First-principles data

V5Co (Cmmm), neutral C interstitial, 36-atom cell, Co-rich | HSE06 (remark: doubtful: it includes the strain energy of another functional's geometry) | defect formation energy: -1.15 eV
1T-Ta2CS2 | PET-OMAD-S (machine-learned potential) (remark: doubtful: it includes the strain energy of another functional's geometry) | formation enthalpy: -1.02 eV atom⁻¹
KRhF6 (R-3m) | SevenNet-l3i5 (machine-learned potential) | bulk modulus B: 16 GPa
Mg2La3In (P4/mmm), (110) surface, 5.5 Å film | HISS | theoretical E_g: 0.00 eV
LiBiF4(001) surface (I41/a), 8.4 Å thick film | PBEsol | E_vac − E_CBM: 3.31 eV
CaPdCd (Pnma), (100) surface, 10.8 Å film | HSEsol | electronic density of states near the Fermi level (within about 0.2 eV): 0.420 states/eV per atom
V3Mo (Cmcm) | r2SCAN+SOC | electronic density of states near the Fermi level (within about 0.2 eV): 1.294 states/eV per atom
Sc3Cu(010) surface (Immm), 7.1 Å thick film | LDA | electronic density of states near the Fermi level (within about 0.2 eV): 1.949 states/eV per atom
Ga4NP2Sb(11-20) surface (P3m1), 3.8 Å thick film | BLYP (remark: doubtful: it includes the strain energy of another functional's geometry) | γ_surf: 0.00 J m⁻²
Hf4ZrCo5 (P4/mmm), (110) surface, 8.8 Å film | r²SCAN (remark: doubtful) | vacuum work function: 4.05 eV
Ni5Ru3Si12 (C222) | PBEsol | atomic volume: 13.0 Å3/atom
BiInSb2Se6 (Cm), freestanding sheet, 1-layer | r2SCAN+D4 | formation enthalpy: -0.36 eV atom⁻¹
La3ScO6 (R3) | PBEsol | modulus of rigidity (Hill average): 46.12 GPa | polycrystalline Young's modulus (Hill): 122.5 GPa | maximum zone-centre phonon frequency ω_max of the modelled cell: 580.9 cm^-1 | enthalpy of mixing ΔH_mix from the R-3c end members La2O3 and Sc2O3: 22.89 meV per atom | Poisson's ratio from the Hill-averaged bulk and shear moduli: 0.328 | aggregate compressional wave velocity V_P: 5.471 km/s
Mo3Co (Pm-3n), Ni_{Co} center, sublattice concentration 1/8 | LDA (remark: doubtful: it includes the strain energy of another functional's geometry) | substitutional energy: -0.09 eV
BeCdGeO4 (I-4), Pb_{Ge} center, sublattice concentration 1/5 | HSE06 | theoretical max. energy gap near E_F: 3.400 eV | theoretical energy of the lowest unoccupied state relative to the highest occupied state: 3.400 eV
Ti6AlAs2 (P31m), neutral Al_{As} center, 27-site supercell, all Δμ = 0 relative to the elemental phases | r²SCAN | defect formation energy: 2.49 eV
Ga4Al4N5As3 (Cm), neutral Ga_{As} center (next to 4 Ga), 32-site supercell, all Δμ = 0 relative to the elemental phases | TM (remark: doubtful: it includes the strain energy of another functional's geometry) | defect formation energy: 0.87 eV
Zr5GaSn3 (P63/mcm) | PBEsol | electronic density of states near the Fermi level (within about 0.4 eV): 0.623 states/eV per atom
Chevrel-phase YMo6S8, neutral Va_{S} center (next to 3 Mo and 1 Y), 30-site supercell | r²SCAN | electronic density of states near the Fermi level (within about 0.4 eV): 0.347 states/eV per atom
YScCr2O8(100) surface (I-4m2), 3.5 Å thick film | HSE06 (remark: doubtful: it includes the strain energy of another functional's geometry) | γ_surf: 0.58 J m⁻²
WSTe (F-43m) | PBEsol | theoretical E_g: 0.00 eV
In2SbTe (P4/mmm), (110) surface, 12.2 Å film | r²SCAN | vacuum work function: 4.44 eV
MgNi4Al8 (C2/m), neutral Ni_{Al} center (10-fold site), 26-site supercell | r²SCAN | electronic density of states near the Fermi level (within about 0.4 eV): 0.356 states/eV per atom
InGaN2 (Pmc21), (010) surface, 11.6 Å film | HSE06 | E_vac − E_CBM: 3.80 eV
SrY2Sn9 (P4/mmm), neutral Va_{Sn} center (site 4 of 4), 24-site supercell, all Δμ = 0 relative to the elemental phases | rSCAN (remark: doubtful: it includes the strain energy of another functional's geometry) | defect formation energy: 0.48 eV
MgPd5Te (P4/mmm), neutral Va_{Te} center, 28-site supercell | r2SCAN+SOC | electronic density of states near the Fermi level (within about 0.4 eV): 0.497 states/eV per atom
Y3Sc5N8 (P2/m) | HSE06 | theoretical max. energy gap near E_F: 0.940 eV | theoretical energy of the lowest unoccupied state relative to the highest occupied state: 0.940 eV
MgNi2Ga, slab model of the (110) surface, ~8 Å thick | r²SCAN (remark: doubtful) | electronic density of states near the Fermi level (within about 0.2 eV): 0.460 states/eV per atom
SrIn6Ga2 (P4/mmm), Zn_{Ga} center, sublattice concentration 1/8 | r2SCAN+SOC (remark: doubtful: it includes the strain energy of another functional's geometry) | substitutional energy: 0.04 eV
ordered PbSe0.375Te0.625 (Pmm2), neutral Va_{Pb} center (site 1 of 6), 32-site supercell | r2SCAN+rVV10 | theoretical max. energy gap near E_F: 0.903 eV | theoretical energy of the lowest unoccupied state relative to the highest occupied state: 0.000 eV
MgSc2Mn (P4/mmm), (110) surface, 8.9 Å film | PBEsol | theoretical E_g: 0.00 eV
MgHgS2 (Pna21), (010) surface, 4.1 Å film | PBEsol | theoretical minimum vertical band gap: 2.381 eV